Within HSE06 ΔSCF, an O atom (bonded to 1 P at 1.61 Å and 1 Si at 1.64 Å with an angle of 140°; bonded to the added P; 0.8 Å into the amorphous SiO2 from the interface) at a Ge dangling bond (backed by two Ge and one O) with P in place of the Ge (charge 0; 0.6 Å into the Ge from the interface) in a stack of SiO2/Ge(001) interface (remark: atoms' shifts narrowly missed their lab check; one small model of the interface) is found to have an O 1s core-level shift relative to the same atom in the defect-free structure of 0.91 eV.

An O atom (neighbours Zn at 1.89 Å (which has 4 O), Zn at 1.92 Å (4 O), In at 2.15 Å (5 O); 3.09 Å from the defect) at an O vacancy holding one H (charge -1; as H on metal; the missing O was bonded to 2 In and 2 Zn; nearest metals In at 2.2 Å, In at 2.3 Å, Zn at 2.4 Å, Ga at 2.9 Å and Zn at 3.0 Å) in amorphous In-Ga-Zn oxide (In:Ga:Zn = 2:1:3) was studied in LAK ΔSCF on r2SCAN geometries (remark: not checked against measurements; a learned potential made the glass; it may ionize in a larger cell; metals trap two of the electrons, and in HSE06 such forms are almost never as stable as charge +1; without the cell's charged background, about 0.2 eV higher per unit of positive charge), where its O 1s core-level shift (CLS) from the mean O binding energy in the pristine film equals -0.47 eV.

An O atom (bonded to 3 Al at 1.82 to 1.90 Å; 2.4 Å from the defect's centre; 3.5 Å into the amorphous Al2O3 from the interface) at an O vacancy (charge 0; 2.8 Å into the amorphous Al2O3 from the interface) in a stack of Al2O3 film on the As-terminated In0.5Ga0.5As(001) substrate was studied in PBEsol ΔSCF on HSE06 geometries (remark: atoms' shifts narrowly missed their lab check; one small model of the interface; the alloy is an ordered stand-in), where its O 1s core-level shift relative to the same atom in the defect-free structure equals -0.08 eV, its initial-state part of the defect-induced O 1s BE shift (same atom, with vs. without the defect) equals 0.12 eV and its final-state component of the O 1s CLS vs. the same atom in the defect-free cell equals -0.20 eV.

Within LAK ΔSCF on r2SCAN geometries, an O atom (neighbours Zn at 1.91 Å (which has 4 O), Zn at 1.92 Å (4 O), Zn at 1.92 Å (4 O), Zn at 2.41 Å (4 O); 2.79 Å from the defect) at interstitial H (charge -1; as H on metal; nearest metals Zn at 1.6 Å, Zn at 1.6 Å, Zn at 2.8 Å, Zn at 2.9 Å and Zn at 3.2 Å) in amorphous oxide of Ga and Zn in the atomic ratio 1:5 (remark: not checked against measurements; a learned potential made the glass; usually not the lowest form at this charge; includes a lasting rearrangement of the glass; without the cell's charged background, about 0.2 eV higher per unit of positive charge) is found to have an O 1s core-level shift (CLS) from the mean O binding energy in the pristine film of -0.59 eV.

An O atom (in C3H8AlO2; bonded to C and Al; accepting 2 H bonds from O) of the adsorbed product of the step O-AlMe(OiPr)* + H2O → O-Al(OH)(OiPr)* + CH4 (earlier: AlMe2(OiPr) monomer binds at O-H and loses Me as CH4) on hydroxylated hexagonal La2O3(0001), with 10.0 OH per nm² (coverage 0.83 per nm²) was studied in HSE06 ΔSCF on r2SCAN+rVV10 geometries (remark: its lab check passed, but had no case like this; one of several forms of this termination; the surface is metastable, as it has a lower form; the substrate's O line converged slowly; the product may have lower forms; a little less sure, as it converged slowly), where its oxygen 1s core-electron binding energy shift (ΔCEBE) from the same level in the substrate equals 3.13 eV.

Within LAK ΔSCF on r2SCAN geometries, an O atom (of a hydroxyl; neighbours Ga at 1.85 Å (which has 4 O), Zn at 2.12 Å (4 O); H at 0.982 Å; 0.98 Å from the defect) at interstitial H (charge +1; as a hydroxyl; nearest metals Ga at 2.3 Å, Zn at 2.4 Å, Zn at 2.8 Å, Ga at 3.0 Å and Ga at 3.3 Å) in amorphous oxide of Ga and Zn in the atomic ratio 5:1 (remark: a learned potential made the glass; without the cell's charged background, about 0.2 eV higher per unit of positive charge) is found to have an O 1s core-level shift (CLS) from the mean O binding energy in the pristine film of 1.23 eV.

A complex of a W atom occupying a Hf lattice site and the O vacancy in HZO (HfZrO4) in Pc (polar orthorhombic phase, Hf and Zr in alternate (001) planes, charge +2, on the O site with 2 Hf at 2.13 to 2.25 Å and 2 Zr at 2.13 to 2.26 Å, atom: O with 1 W at 1.85 Å, 1 Hf at 2.27 Å and 1 Zr at 2.29 Å, 1.9 Å from the defect) was studied in PBEsol ΔSCF on r2SCAN geometries (remark: such values missed their lab check; the ground state's spin is unsure), where its O 1s binding energy shift with respect to the corresponding site in the pristine bulk equals 1.04 eV and its O 1s XPS chemical shift vs. the mean of all oxygen sites in the defect-free crystal equals 0.81 eV.

Within r2SCAN ΔSCF, a hydroxyl's O at interstitial H (charge -1; with two electrons trapped on metals) in amorphous In-Ga-Zn-O (In:Ga:Zn = 1:4:1) (remark: a learned potential made the glass; without the cell's charged background, about 0.2 eV higher per unit of positive charge; some sites may ionize in a larger cell; some sites aren't minima in HSE06; most sites include a lasting rearrangement of the glass; most sites are probably less stable than at charge +1) is found to have an O 1s ⟨ΔE_b⟩ over the 4 sites with bonds to 1 In, 1 Ga and 1 Zn (zero at the mean O binding energy of the film without defects) of 0.97 eV.

Within HSE06 ΔSCF, an O atom (bonded to 1 H at 1.04 Å and 2 Si at 1.74 to 1.79 Å; bonded to the added H; 0.4 Å into the amorphous SiO2 from the interface) at interstitial H (charge +1; 1.3 Å into the amorphous SiO2 from the interface) in a stack of SiO2 film on (1-100)-oriented 4H-SiC (remark: atoms' shifts narrowly missed their lab check; one small model of the interface) is found to have an oxygen 1s binding energy minus its average over the interior of the amorphous SiO2 lacking the defect of 2.23 eV.

An O atom (bonded to 1 H at 1.01 Å, 2 Hf at 2.27 to 2.33 Å and 1 In at 2.36 Å; bonded to the added H; 0.5 Å into the amorphous HfO2 from the interface) at an O vacancy with added 2 H (charge +4; at the interface) in a stack of a-HfO2/a-In3GaZn2O8 stack was studied in PBEsol ΔSCF on HSE06 geometries (remark: atoms' shifts narrowly missed their lab check; one small model of the interface; includes a wider rearrangement of the stack; the passivant doesn't stay bonded at the defect), where its O 1s core-level shift relative to the same atom in the defect-free structure equals 1.75 eV, its initial-state part of the defect-induced O 1s BE shift (same atom, with vs. without the defect) equals 1.35 eV and its final-state component of the O 1s CLS vs. the same atom in the defect-free cell equals 0.40 eV.

Within HSE06 ΔSCF on r2SCAN geometries, an O atom (of a hydroxyl; neighbours Ga at 1.88 Å (which has 5 O), Zn at 2.01 Å (3 O); H at 0.969 Å; 0.97 Å from the defect) at interstitial H (charge -1; as a hydroxyl; nearest metals Ga at 2.4 Å, Zn at 2.5 Å, Zn at 3.1 Å, Ga at 3.1 Å and Zn at 3.2 Å) in amorphous oxide of Ga and Zn in the atomic ratio 2:1 (remark: a learned potential made the glass; it may ionize in a larger cell; metals trap two of the electrons; without the cell's charged background, about 0.2 eV higher per unit of positive charge) is found to have an O 1s core-level shift (CLS) from the mean O binding energy in the pristine film of 0.56 eV.

An O atom (neighbours Zn at 1.90 Å (which has 4 O), Zn at 1.92 Å (3 O), In at 2.22 Å (5 O), Zn at 2.27 Å (5 O); 3.02 Å from the defect) at interstitial H (charge -1; as H on metal; nearest metals Zn at 1.6 Å, Zn at 1.6 Å, In at 2.9 Å, In at 2.9 Å and In at 3.2 Å) in amorphous oxide of In and Zn in the atomic ratio 1:1 was studied in LAK ΔSCF on r2SCAN geometries (remark: not checked against measurements; a learned potential made the glass; usually not the lowest form at this charge; includes a lasting rearrangement of the glass; without the cell's charged background, about 0.2 eV higher per unit of positive charge), where its O 1s core-level shift (CLS) from the mean O binding energy in the pristine film equals -0.13 eV.

An O atom (bonded to 2 Zn at 1.92 to 2.12 Å and 1 In at 2.12 Å; 5.1 Å from the defect's centre; 2.5 Å into the amorphous InGaZn4O7 from the interface) at N on O's site with added H (charge 0; 6.8 Å into the amorphous InGaZn4O7 from the interface) in a stack of a-HfO2/a-InGaZn4O7 stack was studied in PBEsol ΔSCF on HSE06 geometries (remark: atoms' shifts narrowly missed their lab check; one small model of the interface), where its oxygen 1s binding energy minus its average over the interior of the amorphous InGaZn4O7 lacking the defect equals -0.42 eV, its initial-state component of the O 1s binding-energy shift, referenced to the average peak position inside the pristine a-InGaZn4O7 equals -0.30 eV and its final-state contribution to the O 1s core-level shift relative to the mean line inside defect-free amorphous InGaZn4O7 equals -0.12 eV.

An O atom (in HO3; bonded to H and O) of reacted O3 (turned into HO3 (with H from the slab, on Ge)) on 2×1-reconstructed Ge(100) slab with both atoms of every dimer singly H-terminated (adsorbate coverage of 0.78 per nm²) was studied in PBEsol ΔSCF on r2SCAN+rVV10 geometries (remark: not checked against measurements; other products may be lower; less sure, as electrons probably drifted into a level that the hole pulls down), where its O 1s binding energy shift relative to O bonded to O in gas-phase O3 equals -4.15 eV.

Within r2SCAN ΔSCF, a complex of a Ga atom occupying an Al lattice site and a Si atom occupying an Al lattice site in α-aluminum oxide in R-3c (charge -1, atom: O with 1 Si at 1.79 Å and 2 Al at 1.82 to 1.86 Å, 1.8 Å from the defect) (remark: such values missed their lab check) is found to have an O 1s core-level shift relative to the perfect crystal of -0.68 eV, an initial-state component of the oxygen 1s XPS chemical shift, referenced to the defect-free host of -0.49 eV and a ΔE_B(O 1s) due to final-state effects (vs. the pristine host) of -0.19 eV.

Sc on Zr's site next to a vacancy of O in monoclinic ZrO2 in P21/c (charge -1, on the O site with 4 Zr at 2.15 to 2.27 Å, atom: O with 2 Zr at 2.03 to 2.12 Å and 1 Sc at 2.05 Å, 2.0 Å from the defect) was studied in PBEsol ΔSCF on r2SCAN geometries (remark: such values missed their lab check), where its O 1s binding energy shift with respect to the corresponding site in the pristine bulk equals -0.44 eV and its O 1s XPS chemical shift vs. the mean of all oxygen sites in the defect-free crystal equals -0.66 eV.